Si(100)-(2×1) surface made up of H–Si–Si–NH$_2$ dimers with all NH$_2$ groups on one side of the row, band of the scissor of NH2 bonded to Si (3 modes per cell) at the reacting site before the step N-H* + SiMe3(NMe2) → N-SiMe3* + HNMe2, computational cell 1.2 nm² in area by PBEsol (remark: not checked against measurements; rough, from few k-points) => infrared band strength per cell, summed over the two in-plane axes 30 km/mol
the second transition state in the aqueous cleavage of the Si-N bond of Si(OH)3-NHSiH3 (a cluster model of silicon nitride) by H3PO4, 3 further explicit waters, etchant at 1 mol/L, associative path; at this point: Si-N breaks by B3LYP-D4/C-PCM => Si(central)–N(leaving) bond length 2.559 angstrom, imaginary frequency (absolute value) 125 cm⁻¹
amorphous Al$_2$O$_3$ with an amorphous HfO$_2$ overlayer, Al atom (bonded to 5 O at 1.81 to 1.92 Å; 0.5 Å into the amorphous Al2O3 from the interface) in a stack by r2SCAN ΔSCF on HSE06 geometries (remark: atoms' shifts narrowly missed their lab check; one small model of the interface; the frozen core made Al's shifts 12% off in test molecules) => ΔE$_B$(Al 2p) referenced to the average line position inside the a-Al$_2$O$_3$ layer -0.12 eV
Ir(111) surface with a 1/4 ML (2×2) oxygen overlayer in fcc hollow sites, surface Ir atom (bonded to 9 Ir, and to O of the adsorbate; 1.2 Å below the adsorbate-free surface's top heavy atom; one of 2 alike) beside intact adsorbed hexafluoroacetylacetone (enol), coverage 0.98 × 10¹⁴ cm⁻² by r2SCAN+rVV10 (remark: a bond of the surface opens) => minimum bond distance r$_{min}$(Ir–Ir) 2.68 angstrom, d$_{max}$(Ir–Ir) 2.76 angstrom, interatomic distance of the Ir-O bond (substrate to adsorbate) 2.14 angstrom
amorphous phase of In-Ga-Zn-O with 1:1:2 cation stoichiometry, O atom (bonded to 1 Ga and 2 Zn; 3.71 Å from the defect) at interstitial H (charge -1; as a hydroxyl; nearest metals Ga at 2.3 Å, Zn at 2.4 Å, Zn at 2.5 Å, Ga at 2.6 Å and In at 2.8 Å) by LAK on r2SCAN geometries (remark: such values missed their lab check; a learned potential made the glass; metals trap two of the electrons, and in HSE06 such forms are almost never as stable as charge +1; includes a lasting rearrangement of the glass; the sign means little, as η is near 1) => NQCC C_Q for ¹⁷O 4.23 MHz
magnesia (MgO), O$_{\mathrm{i}}$ center, charge +1, spin 1/2, about C2h symmetry, nucleus: O with 6 Mg at 2.10 to 2.13 Å, 2.58 Å from the atom with the most spin, mean of 4 alike by HSE06 => principal component of A(¹⁷O) with the smallest absolute value 0.93 MHz, ¹⁷O A-tensor eigenvalue of intermediate magnitude 0.97 MHz, largest-magnitude principal value of the ¹⁷O hyperfine tensor -16.9 MHz, core-polarisation term of the isotropic ¹⁷O HFCC 4.81 MHz
isolated neutral Sr–Pb diatomic system, lowest-energy spin-unrestricted solution found by scalar-relativistic r2SCAN => net number of unpaired spins at a separation of 0.9 Å 0.00, net number of unpaired spins at a separation of 1 Å 0.00, net number of unpaired spins at a separation of 1.1 Å 0.00, net number of unpaired spins at a separation of 1.2 Å 0.00, net number of unpaired spins at a separation of 1.3 Å 0.00, net number of unpaired spins at a separation of 1.4 Å 0.00
monoclinic zirconium oxide (P2$_1$/c), Ti$_{\mathrm{Zr}}$ center, -2 charge state, S = 1, near-C1 symmetry by DD-PBE0 on HSE06 geometries => total spin-up minus spin-down population of the O atoms 0.27 electrons, total spin-up minus spin-down population of the Ti atoms 1.55 electrons, total spin-up minus spin-down population of the Zr atoms 0.18 electrons
β-Si$_3$N$_4$(0001) with NH$_2$ and NH coverages of 6.0 and 6.0 nm⁻², recoil ejection of NH from the surface, center-of-mass impulse on NH along the outward normal, with its N atom 2.35 Å below the highest atom and 2 N-Si bonds to the substrate, cell area 1.50 nm², T = 0 K by r2SCAN => mean length of its N-Si bonds to the surface (before the kick) 1.71 Å, N-H bond length within the group (before the kick) 1.02 Å, total Bader charge of the group before recoil -1.54 e, QTAIM charge of the kicked N atom prior to the kick -2.00 e, average Bader charge on the bonded Si neighbours prior to recoil 3.08 e
LaNi2Si (R-3m) by HSE06 (remark: not checked against measurements) => spin-summed Fermi surface area 26.0 Å⁻², v$_F$ (Fermi-surface average) 7.30 ×10⁵ m/s, N(E$_F$) 0.441 states/(eV atom)
aqueous conversion of [Y(C2H4NO2)(H2O)6]²⁺ (dodecahedral, singlet, ligand bound by 1 amine N and 1 carboxyl O) to [Y(C2H4NO2)(H2O)7]²⁺ (capped square antiprismatic, singlet, ligand bound by 1 amine N and 1 carboxyl O), balanced by liquid water; ligand, in any protonation state: glycinate by LC-ωPBE-D3(BJ)/SMD//B3LYP-D4 with no outer waters (remark: not checked against measurements) => standard free energy change ΔG° at 25 °C 23.2 kJ/mol
clean Si(001)-(2×1) surface, ε$_{xx}$ = ε$_{yy}$ = +3.0%, reaction Sn (adatom) + Si (top layer) → Sn (top layer) + Si (adatom) (incorporation of an adatom), slab model with a 2.51 nm² lateral cell by r2SCAN+rVV10 (remark: includes a rearrangement of the surface) => mean Sn–host bond length (Sn as an adatom) 2.73 angstrom
isolated neutral Sr–In diatomic system, energetically most favorable electronic state identified by scalar-relativistic r2SCAN => energy separation of the two lowest-lying electronic configurations found at an internuclear distance of 0.7 Å 0.36 eV, energy separation of the two lowest-lying electronic configurations found at an internuclear distance of 0.8 Å 0.28 eV, energy separation of the two lowest-lying electronic configurations found at an internuclear distance of 0.9 Å 0.43 eV, energy separation of the two lowest-lying electronic configurations found at an internuclear distance of 1 Å 0.43 eV, energy separation of the two lowest-lying electronic configurations found at an internuclear distance of 1.1 Å 0.39 eV, energy separation of the two lowest-lying electronic configurations found at an internuclear distance of 1.2 Å 0.34 eV
InGaZnO$_4$ in the amorphous state, In atom (with a share of the trapped electrons; neighbours O at 2.13, 2.15, 2.24, 2.31 and 2.52 Å; nearest metal In at 2.87 Å; 5.05 Å from the defect) at interstitial H (charge -1; as a hydroxyl; nearest metals Ga at 2.4 Å, Ga at 2.4 Å, Zn at 2.6 Å, Zn at 3.1 Å and Zn at 3.1 Å) by r2SCAN (remark: not checked against measurements; a learned potential made the glass; metals trap two of the electrons, and in HSE06 such forms are almost never as stable as charge +1; includes a lasting rearrangement of the glass; without the cell's charged background, about 0.2 eV higher per unit of positive charge; with the core hole its sign may differ) => ΔE$_B$(In 1s, initial state) with respect to the pristine-film In average 0.37 eV, initial-state indium 1s core-electron binding energy minus that of the same atom without the defect 0.35 eV
reaction of CrO$_2$Cl$_2$ with SiH$_4$ to form CrO$_2$(SiH$_3$)Cl and HCl in the gas phase by PW6B95-D3(BJ)//ωB97X-D3(BJ) (remark: not checked against measurements; a lower saddle may exist) => enthalpic barrier at 298 K from infinitely separated reactants along the singlet reaction path 153.2 kJ/mol
rhombohedral bismuth(III) telluride, Al$_{\mathrm{i}}$ center, atoms exchanged with reservoirs of the pure elements by r2SCAN+rVV10 with HSE06 band edges (remark: a lower state may be missing; not checked against measurements) => ΔH$_f$ (E$_F$ = E$_{VBM}$ + E$_g$/2) -0.02 eV, q minimizing the formation energy E$_f$(q) at E$_F$ = E$_g$/2 above the VBM 3 e
amorphous phase of In-Ga-Zn-O with 1:3:6 cation stoichiometry, O atom (bonded to 2 In and 2 Zn; 2.76 Å from the defect) at an O vacancy holding one H (charge -1; as H on metal; the missing O was bonded to 1 In and 2 Zn; nearest metals Zn at 1.8 Å, In at 2.1 Å, Zn at 2.8 Å, Zn at 2.8 Å and Zn at 3.0 Å) by HSE06 on r2SCAN geometries (remark: such values missed their lab check; a learned potential made the glass; it may ionize in a larger cell; metals trap two of the electrons, and in HSE06 such forms are almost never as stable as charge +1) => NQCC C_Q for ¹⁷O -2.35 MHz
amorphous Ga-Zn oxide (Ga:Zn = 5:1), Ga atom (neighbours O at 1.84, 1.86, 1.87 and 1.89 Å; nearest metal Ga at 3.00 Å; 4.53 Å from the defect) at an O vacancy holding one H (charge 0; as H on metal; the missing O was bonded to 3 Ga; nearest metals Ga at 1.7 Å, Ga at 2.2 Å, Ga at 2.4 Å, Ga at 3.1 Å and Zn at 3.5 Å) by HSE06 on r2SCAN geometries (remark: a learned potential made the glass; this form is never the stable one in HSE06) => site-projected s spin magnetisation (PAW sphere) 0.004 electrons, p-orbital spin population in the atom's PAW sphere 0.004 electrons, d spin density integrated over the atom's PAW sphere 0.001 electrons
single N-for-O substitution in an amorphous oxide with cation composition In:Ga:Zn = 10:1:1, at an O site with original In–O bond lengths of 2.09, 2.15, 2.26 and 2.42 Å by DD-PBE0 (remark: a learned potential made the glass; not checked against measurements, and a related check on crystals missed; one site in one model; includes a lasting rearrangement of the glass) => trap depth E$_c$ − E$_t$ (+1/-1) 0.70 eV, trap level E$_t$ − E$_v$ (+1/-1) 2.02 eV
hydroxylated (111) surface of bixbyite In$_2$O$_3$ with a bridging OH density of 3.4 nm⁻², band of the O-H stretch of weakly hydrogen-bonded OH bonded to three In (the higher in wavenumber of 2 such; one mode per cell) at the reacting site after the step O-H* + HfCl4 → O-HfCl3* + HCl, computational cell 1.8 nm² in area by PBEsol (remark: not checked against measurements; the product may have lower forms) => I$_{IR}$ per cell (E ⊥ surface) 140 km/mol
alpha-germanium monoselenide, Zn$_{\mathrm{Ge}}$ center by r2SCAN+rVV10 with HSE06 band edges (remark: such peaks were too low in GaN) => PL peak position for radiative hole capture by the -2 charge state 0.63 eV
aqueous Si-Si cleavage reaction between H$_3$PO$_4$ and the Si(SiH$_3$)(OH)$_2$-SiH$_3$ cluster model of silicon, with 3 extra water molecules treated explicitly, 1 mol L⁻¹ etchant, direct pathway involving no adduct by PBE0-D3(BJ)/SMD//B3LYP-D4 (remark: this method missed its lab check; the change with temperature is unreliable) => log10 of the per-bond transition state theory rate in s⁻¹ at 80 °C in 1 M etchant -2.1, log10 of the per-bond transition state theory rate in s⁻¹ at 160 °C in 1 M etchant -1.4
amorphous SiO2 with 4.1 OH per nm², reaction [CH3O3S]* + Mo(CO)6 → [CH3O3S]Mo(CO)5* + CO at a full inhibitor layer of methanesulfonic acid (bound by MeSO3H + OH* → CH3SO3* + H2O; 3.4 per nm²), 1.45 nm² cell, gas at 10 Pa by transition-state theory on rev-vdW-DF2//r2SCAN+rVV10 (remark: not checked against measurements; one patch of a glass that a learned potential made; the slab has a lower form; with estimated vibrations) => Arrhenius activation energy for reaction from the adsorbed state (250 °C) 1.53 eV, log10 of the first-order rate constant for reaction of the adsorbed species, in s⁻¹, at 250 °C -1.8, log10 of the reverse rate constant in s⁻¹ at 250 °C 8.3, Arrhenius activation energy for desorption of the gaseous product at 250 °C 0.09 eV, decadic logarithm of the rate constant for release of the gaseous product from the surface in s⁻¹ at 250 °C 12.7, log10 of the reaction probability at 250 °C -14.6
B dopant on the Al sublattice at the (10$\bar{1}$0)-plane 180° domain wall in wurtzite AlN, defect of charge 0 at the zigzag IDB*, one per 93 Å² of wall, crystal biaxially strained by +2% in the basal plane by r2SCAN+rVV10 => distance from B to its nearest bonded neighbour at the lowest-energy domain-wall site 1.63 angstrom, net Bader charge of B at its preferred position at the wall 2.16 e, shortest bond length of B in the energetically favoured domain 1.63 angstrom, Bader atomic charge of B in the domain where it is most stable 2.15 e
InF3(01-12), reaction InH* + 2 F* → In vacancy + InHF2(g) at a top In atom (originally bonded to 6 F), 1.17 nm² cell by HSE06-D3(BJ)//r2SCAN+rVV10 (remark: not checked against measurements; a state may be metastable) => desorption energy (E$_{des}$) of the etch product 3.69 eV
the reaction Ni(CH3N(CH3)CH2CHN(CH3)CH3)* → Ni* + CH3N(CH3)CH2CHN(CH3)CH3* on Ni-terminated δ-Ni2Si(100) (axes b < a < c) by harmonic transition-state theory on r2SCAN+rVV10//rev-vdW-DF2 (remark: the same calculation in rev-vdW-DF2 missed its lab check on barriers) => decadic logarithm of the forward rate coefficient in s⁻¹ at 200 °C 4.4, decadic logarithm of the forward rate coefficient in s⁻¹ at 300 °C 5.9, decadic logarithm of the forward rate coefficient in s⁻¹ at 400 °C 7.0, log10 k$_b$ (s⁻¹ per site, unit coverages) at 300 °C 7.4
monoclinic (P21/c) Hf0.5Zr0.5O2 with La on 6.25% of the cation sites and Ta on 6.25% of the cation sites, clamped to the polar phase's (001) plane at 0% biaxial strain, in its own lowest orientation, one quasi-random Hf14Zr14La2Ta2O64 cell by LDA (remark: not checked against measurements) => tr(ε^S)/3 (static, relative) 19.7, strain-clamped static relative permittivity normal to the film, longest cell axis out of plane and unique twofold axis in plane 16.2, ε$_∞$ (mean) 5.22, lowest eigenvalue of the clamped static dielectric tensor 15.9, intermediate principal clamped static permittivity ε^S 20.9, largest principal static dielectric constant at fixed strain 22.2
the gas-phase dissociation TaCl4(NC4H8) → TaCl4 + NC4H8, ligand: pyrrolidino by PBE0-D3(BJ)//ωB97X-D3(BJ) (remark: not checked against measurements) => bond strength (BDE, 0 K) 3.25 eV
amorphous In-Ga-Zn oxide (In:Ga:Zn = 5:1:3), O atom (bonded to 3 In and 1 Zn; 3.20 Å from the defect) at an O vacancy holding two H (charge +2; as one H on metal and a hydroxyl; the missing O was bonded to 2 In and 1 Zn; nearest metals In at 2.0 Å, In at 2.1 Å, Zn at 2.3 Å, In at 3.2 Å and Zn at 3.3 Å) by HSE06 on r2SCAN geometries (remark: such values missed their lab check; a learned potential made the glass) => NQCC C_Q for ¹⁷O 3.40 MHz
near-interface Si dangling bond with two C and one N back-bonds at nitrided SiO$_2$ on 4H-SiC(11$\bar{2}$0), 0.6 Å into the 4H-SiC from interface 2, total charge 0, reaction: Si• + H2 → Si-H + H by r2SCAN (remark: one path at one site in one model; a doubtful saddle; no saddle lies above both ends; the same calculation in HSE06 missed its lab check) => saddle-point energy relative to the neutral dangling bond and H$_2$ at infinite separation 0.85 eV
the aqueous oxidation of the Si-H bond of Si-H on the dimer of a nine-atom cage cut from Si(100) and capped with H (a cluster model of silicon) by H2O2, 3 further explicit waters, etchant at 1 mol/L, multistep oxidation by ωB97M-V/C-PCM//B3LYP-D4 (remark: this method missed its lab check) => G(reactant complex) − G(separated reactants) at 25 °C 30.2 kJ/mol, free energy of activation from the separated reactants to the first transition state at 25 °C (Si–O bond formation with 2 hydrogen transfers) 119.4 kJ/mol, relative Gibbs energy of the intermediate adduct (25 °C, separated reactants taken as zero) 115.7 kJ/mol, TS2 free energy at 25 °C referenced to infinitely separated reactants (H-O bond making, Si-H and O-O bond breaking) 142.9 kJ/mol, G$_{rel}$ of the product complex (25 °C, reference: infinitely separated reactants) -380.1 kJ/mol
CCHC* → CHC* + C* on Ru(10$\bar{1}$1) by harmonic transition-state theory on RPBE//rev-vdW-DF2 => decadic logarithm of the forward rate coefficient in s⁻¹ at 200 °C 10.0, decadic logarithm of the forward rate coefficient in s⁻¹ at 300 °C 10.5, decadic logarithm of the forward rate coefficient in s⁻¹ at 400 °C 10.9, log10 k$_b$ (s⁻¹ per site, unit coverages) at 300 °C 3.3